r2SCAN predicts that MnPd12Cu6 [R-3] has a modulus of the copper nuclear quadrupole coupling e²Qq/h of 3.08 MHz and a maximum copper nuclear quadrupole resonance (NQR) frequency of 1.75 MHz.
r2SCAN predicts that SrPt3Ge2 [P6/mmm] has a modulus of the germanium nuclear quadrupole coupling e²Qq/h of 37.0 MHz and a maximum germanium nuclear quadrupole resonance (NQR) frequency of 6.16 MHz.
r2SCAN predicts that hexagonal barium hydroxide bromide [P6₃mc] has a modulus of the oxygen nuclear quadrupole coupling e²Qq/h of 8.00 MHz, a maximum oxygen nuclear quadrupole resonance (NQR) frequency of 2.40 MHz, an EFG Vzz (H) of 4.41 ×10²¹ V/m², an electric field gradient asymmetry η at the hydrogen nucleus of 0.00, a modulus of the hydrogen nuclear quadrupole coupling e²Qq/h of 0.305 MHz and a maximum hydrogen nuclear quadrupole resonance (NQR) frequency of 0.228 MHz.
r2SCAN gives tetragonal BaZrIr [P4/nmm] a modulus of the zirconium nuclear quadrupole coupling e²Qq/h of 31.4 MHz and a maximum zirconium nuclear quadrupole resonance (NQR) frequency of 9.42 MHz.
r2SCAN gives orthorhombic CsGeON [Pca2₁] a modulus of the germanium nuclear quadrupole coupling e²Qq/h of 27.6 MHz, a maximum germanium nuclear quadrupole resonance (NQR) frequency of 4.52 MHz, an EFG Vzz (O) of 9.84 ×10²¹ V/m², an electric field gradient asymmetry η at the oxygen nucleus of 0.12, a modulus of the oxygen nuclear quadrupole coupling e²Qq/h of 6.09 MHz and a maximum oxygen nuclear quadrupole resonance (NQR) frequency of 1.82 MHz.
r2SCAN gives CuPtSbSe3 [P212121] a modulus of the antimony nuclear quadrupole coupling e²Qq/h of 221 MHz and a maximum antimony nuclear quadrupole resonance (NQR) frequency of 61.7 MHz.
r2SCAN gives tetragonal CaMnGa₃ [I4̄m2] a modulus of the manganese nuclear quadrupole coupling e²Qq/h of 24.2 MHz and a maximum manganese nuclear quadrupole resonance (NQR) frequency of 7.25 MHz.
r2SCAN gives orthorhombic RbNaMo₃O₁₀ [Pnma] a modulus of the sodium nuclear quadrupole coupling e²Qq/h of 2.11 MHz and a maximum sodium nuclear quadrupole resonance (NQR) frequency of 1.13 MHz.
r2SCAN predicts that monoclinic Ba₂Bi₂O₅ [P2₁/c] has a modulus of the bismuth nuclear quadrupole coupling e²Qq/h of 654 MHz and a maximum bismuth nuclear quadrupole resonance (NQR) frequency of 106 MHz.
r²SCAN+U+rVV10 predicts that TlNiInBr6 [P312] has a modulus of the bromine nuclear quadrupole coupling e²Qq/h of 183 MHz and a maximum bromine nuclear quadrupole resonance (NQR) frequency of 95.4 MHz.
r2SCAN gives Sc3Ir2CuAl3 [P-62m] a modulus of the aluminum nuclear quadrupole coupling e²Qq/h of 3.69 MHz and a maximum aluminum nuclear quadrupole resonance (NQR) frequency of 1.10 MHz.
r²SCAN+rVV10 gives CsSrCdBr5 [C2/c] a modulus of the strontium nuclear quadrupole coupling e²Qq/h of 43.9 MHz, a maximum strontium nuclear quadrupole resonance (NQR) frequency of 7.29 MHz, an EFG Vzz (Cd) of -3.99 ×10²¹ V/m² and an electric field gradient asymmetry η at the cadmium nucleus of 0.51.